Calculated properties

InAlGaP2Sb (space group Cm) by OFR2 (remark: doubtful: it includes the strain energy of another functional's geometry) => alloy formation enthalpy from the Cm parent compounds InGa2P2Sb and InAl2P2Sb 10.94 meV atom⁻¹